[r²SCAN] TaRhP in Pnma: ratio of the second-largest to the largest principal plasma energy = 0.97, solar absorptance of a flat surface = 48 %, light transmittance τ_v of a layer of thickness 10 nm under daylight illumination = 20 %, plasmonic FOM (−Re ε/Im ε) at 633 nm = 0.00, reflectance R at λ = 633 nm = 53 %, polarization-dependent reflectance difference (633 nm) = 5 points
[r²SCAN] MnRhAs in P-62m: ratio of the second-largest to the largest principal plasma energy = 0.87, solar absorptance of a flat surface = 48 %, light transmittance τ_v of a layer of thickness 10 nm under daylight illumination = 25 %, plasmonic FOM (−Re ε/Im ε) at 633 nm = 0.00, reflectance R at λ = 633 nm = 47 %, polarization-dependent reflectance difference (633 nm) = 1 points
[r²SCAN] LiCa3In in Cmcm: ratio of the second-largest to the largest principal plasma energy = 0.92, solar absorptance of a flat surface = 39 %, light transmittance τ_v of a layer of thickness 200 nm under daylight illumination = 0.00 %, plasmonic FOM (−Re ε/Im ε) at 555 nm = 0.72, reflectance R at λ = 555 nm = 52 %, polarization-dependent reflectance difference (555 nm) = 6 points
[r²SCAN] BaPd2Sn in Pnma: ratio of the second-largest to the largest principal plasma energy = 0.89, solar absorptance of a flat surface = 50 %, light transmittance τ_v of a layer of thickness 200 nm under daylight illumination = 0.00 %, plasmonic FOM (−Re ε/Im ε) at 555 nm = 0.03, reflectance R at λ = 555 nm = 51 %, polarization-dependent reflectance difference (555 nm) = 9 points
[r²SCAN] V4W3Al in Pmmm: ratio of the second-largest to the largest principal plasma energy = 0.74, solar absorptance of a flat surface = 37 %, light transmittance τ_v of a layer of thickness 10 nm under daylight illumination = 18 %, plasmonic FOM (−Re ε/Im ε) at 633 nm = 0.15, reflectance R at λ = 633 nm = 60 %, polarization-dependent reflectance difference (633 nm) = 4 points
[r2SCAN+rVV10] Mn2Al in I4/mmm: ratio of the second-largest to the largest principal plasma energy = 0.49, solar absorptance of a flat surface = 45 %, light transmittance τ_v of a layer of thickness 10 nm under daylight illumination = 23 %, plasmonic FOM (−Re ε/Im ε) at 633 nm = 0.00, reflectance R at λ = 633 nm = 51 %, polarization-dependent reflectance difference (633 nm) = 3 points
[r²SCAN] RbOs2O6 β-pyrochlore (remark: only rough, in a semimetal): ratio of the second-largest to the largest principal plasma energy = 0.92
[r²SCAN] Ca2NiSi in R3m: ratio of the second-largest to the largest principal plasma energy = 1, solar absorptance of a flat surface = 39 %, light transmittance τ_v of a layer of thickness 10 nm under daylight illumination = 51 %, plasmonic FOM (−Re ε/Im ε) at 633 nm = 0.52, reflectance R at λ = 633 nm = 54 %, polarization-dependent reflectance difference (633 nm) = 8 points
[r2SCAN+rVV10] CaAu2 in Imma: ratio of the second-largest to the largest principal plasma energy = 0.89, solar absorptance of a flat surface = 40 %, light transmittance τ_v of a layer of thickness 10 nm under daylight illumination = 33 %, plasmonic FOM (−Re ε/Im ε) at 1550 nm = 2.25, reflectance R at λ = 1550 nm = 90 %, polarization-dependent reflectance difference (1550 nm) = 5 points
[r²SCAN] Sc3SbSe2 in P-3m1: ratio of the second-largest to the largest principal plasma energy = 1, solar absorptance of a flat surface = 53 %, light transmittance τ_v of a layer of thickness 10 nm under daylight illumination = 51 %, plasmonic FOM (−Re ε/Im ε) at 633 nm = 0.00, reflectance R at λ = 633 nm = 37 %, polarization-dependent reflectance difference (633 nm) = 4 points
[r²SCAN] MnFeP2 in Pmc21: ratio of the second-largest to the largest principal plasma energy = 0.91, solar absorptance of a flat surface = 50 %, light transmittance τ_v of a layer of thickness 10 nm under daylight illumination = 23 %, plasmonic FOM (−Re ε/Im ε) at 633 nm = 0.00, reflectance R at λ = 633 nm = 49 %, polarization-dependent reflectance difference (633 nm) = 6 points
[r²SCAN] Co7Pt3 in C2/m: ratio of the second-largest to the largest principal plasma energy = 0.97, solar absorptance of a flat surface = 29 %, light transmittance τ_v of a layer of thickness 10 nm under daylight illumination = 19 %, plasmonic FOM (−Re ε/Im ε) at 633 nm = 0.48, reflectance R at λ = 633 nm = 67 %, polarization-dependent reflectance difference (633 nm) = 2 points
[r²SCAN] Ta3GaC2 in P63/mmc: ratio of the second-largest to the largest principal plasma energy = 1, solar absorptance of a flat surface = 42 %, light transmittance τ_v of a layer of thickness 10 nm under daylight illumination = 10 %, plasmonic FOM (−Re ε/Im ε) at 633 nm = 0.00, reflectance R at λ = 633 nm = 60 %, polarization-dependent reflectance difference (633 nm) = 2 points
[r²SCAN] La3Hg13 in Amm2: ratio of the second-largest to the largest principal plasma energy = 0.90, solar absorptance of a flat surface = 32 %, light transmittance τ_v of a layer of thickness 10 nm under daylight illumination = 30 %, plasmonic FOM (−Re ε/Im ε) at 350 nm = 0.66, reflectance R at λ = 350 nm = 57 %, polarization-dependent reflectance difference (350 nm) = 15 points
[r²SCAN] YMn4Ga4Al4 in I4/mmm: ratio of the second-largest to the largest principal plasma energy = 0.97, solar absorptance of a flat surface = 43 %, light transmittance τ_v of a layer of thickness 10 nm under daylight illumination = 28.2 %, plasmonic FOM (−Re ε/Im ε) at 555 nm = 0.00, reflectance R at λ = 555 nm = 47 %, polarization-dependent reflectance difference (555 nm) = 2 points
[r²SCAN] BaNb7O9 in P4/mmm: ratio of the second-largest to the largest principal plasma energy = 1, solar absorptance of a flat surface = 53 %, light transmittance τ_v of a layer of thickness 10 nm under daylight illumination = 33 %, plasmonic FOM (−Re ε/Im ε) at 633 nm = 0.00, reflectance R at λ = 633 nm = 45 %, polarization-dependent reflectance difference (633 nm) = 14 points
[r²SCAN] La3Nb2N6 in I4/mmm: ratio of the second-largest to the largest principal plasma energy = 1, solar absorptance of a flat surface = 68 %, light transmittance τ_v of a layer of thickness 10 nm under daylight illumination = 60 %, plasmonic FOM (−Re ε/Im ε) at 633 nm = 0.00, reflectance R at λ = 633 nm = 25 %, polarization-dependent reflectance difference (633 nm) = 2 points
[r2SCAN+rVV10] Rh2SnSb in Pmc21: ratio of the second-largest to the largest principal plasma energy = 0.60, solar absorptance of a flat surface = 49 %, light transmittance τ_v of a layer of thickness 200 nm under daylight illumination = 0.00 %, plasmonic FOM (−Re ε/Im ε) at 555 nm = 0.00, reflectance R at λ = 555 nm = 52 %, polarization-dependent reflectance difference (555 nm) = 16 points
[r2SCAN+rVV10] CaPdBi in Pnma: ratio of the second-largest to the largest principal plasma energy = 0.79, solar absorptance of a flat surface = 54 %, light transmittance τ_v of a layer of thickness 10 nm under daylight illumination = 37 %, plasmonic FOM (−Re ε/Im ε) at 633 nm = 0.00, reflectance R at λ = 633 nm = 34 %, polarization-dependent reflectance difference (633 nm) = 10 points
[r²SCAN] C49 HfGe2: ratio of the second-largest to the largest principal plasma energy = 0.98, solar absorptance of a flat surface = 42 %, light transmittance τ_v of a layer of thickness 10 nm under daylight illumination = 18 %, plasmonic FOM (−Re ε/Im ε) at 633 nm = 0.00, reflectance R at λ = 633 nm = 57 %, polarization-dependent reflectance difference (633 nm) = 7 points
[r²SCAN] Ni8AlSi2 in R-3c: ratio of the second-largest to the largest principal plasma energy = 1, solar absorptance of a flat surface = 38 %, light transmittance τ_v of a layer of thickness 200 nm under daylight illumination = 0.00 %, plasmonic FOM (−Re ε/Im ε) at 555 nm = 0.42, reflectance R at λ = 555 nm = 57 %, polarization-dependent reflectance difference (555 nm) = 1 points
[r²SCAN] PdZn3 in I4/mmm: ratio of the second-largest to the largest principal plasma energy = 1, solar absorptance of a flat surface = 31 %, light transmittance τ_v of a layer of thickness 10 nm under daylight illumination = 25 %, plasmonic FOM (−Re ε/Im ε) at 532 nm = 0.41, reflectance R at λ = 532 nm = 60 %, polarization-dependent reflectance difference (532 nm) = 3 points
[r²SCAN] Ca3Cu6Zn2 in Im-3m: ratio of the second-largest to the largest principal plasma energy = 1, solar absorptance of a flat surface = 29 %, light transmittance τ_v of a layer of thickness 200 nm under daylight illumination = 0.00 %, plasmonic FOM (−Re ε/Im ε) at 555 nm = 0.92, reflectance R at λ = 555 nm = 63 %, polarization-dependent reflectance difference (555 nm) = 0 points
[r²SCAN] PdCu5Al2 in P-4m2: ratio of the second-largest to the largest principal plasma energy = 0.96, solar absorptance of a flat surface = 21 %, light transmittance τ_v of a layer of thickness 200 nm under daylight illumination = 0.00 %, plasmonic FOM (−Re ε/Im ε) at 555 nm = 1.41, reflectance R at λ = 555 nm = 67 %, polarization-dependent reflectance difference (555 nm) = 9 points
[r²SCAN] CaSc3Ni8 in R3m: ratio of the second-largest to the largest principal plasma energy = 0.97, solar absorptance of a flat surface = 36 %, light transmittance τ_v of a layer of thickness 10 nm under daylight illumination = 23 %, plasmonic FOM (−Re ε/Im ε) at 633 nm = 0.42, reflectance R at λ = 633 nm = 64 %, polarization-dependent reflectance difference (633 nm) = 1 points
[r²SCAN] Zr6MoZn5 in Cmmm: ratio of the second-largest to the largest principal plasma energy = 0.99, solar absorptance of a flat surface = 45 %, light transmittance τ_v of a layer of thickness 200 nm under daylight illumination = 0.00 %, plasmonic FOM (−Re ε/Im ε) at 555 nm = 0.00, reflectance R at λ = 555 nm = 56 %, polarization-dependent reflectance difference (555 nm) = 3 points
[r²SCAN] Sr5Ge2Bi in I4/mcm (remark: only rough, in a semimetal): ratio of the second-largest to the largest principal plasma energy = 0.85
[r2SCAN+D4] GeAs4Se4 in P-3m1 (remark: only rough, in a semimetal): ratio of the second-largest to the largest principal plasma energy = 1
[r²SCAN] TaCoB2 in Pnma: ratio of the second-largest to the largest principal plasma energy = 0.98, solar absorptance of a flat surface = 43 %, light transmittance τ_v of a layer of thickness 10 nm under daylight illumination = 27 %, plasmonic FOM (−Re ε/Im ε) at 555 nm = 0.00, reflectance R at λ = 555 nm = 48 %, polarization-dependent reflectance difference (555 nm) = 7 points
[r²SCAN] V5GaC2 in Immm: ratio of the second-largest to the largest principal plasma energy = 0.97, solar absorptance of a flat surface = 42 %, light transmittance τ_v of a layer of thickness 200 nm under daylight illumination = 0.00 %, plasmonic FOM (−Re ε/Im ε) at 555 nm = 0.00, reflectance R at λ = 555 nm = 53 %, polarization-dependent reflectance difference (555 nm) = 9 points
[r²SCAN] LaMg3Ir in P21/m: ratio of the second-largest to the largest principal plasma energy = 0.78, solar absorptance of a flat surface = 36 %, light transmittance τ_v of a layer of thickness 10 nm under daylight illumination = 26 %, plasmonic FOM (−Re ε/Im ε) at 633 nm = 0.38, reflectance R at λ = 633 nm = 62 %, polarization-dependent reflectance difference (633 nm) = 6 points
[r²SCAN] Hf6CN2 in P-31m: ratio of the second-largest to the largest principal plasma energy = 0.97, solar absorptance of a flat surface = 50 %, light transmittance τ_v of a layer of thickness 10 nm under daylight illumination = 36 %, plasmonic FOM (−Re ε/Im ε) at 633 nm = 0.00, reflectance R at λ = 633 nm = 39 %, polarization-dependent reflectance difference (633 nm) = 1 points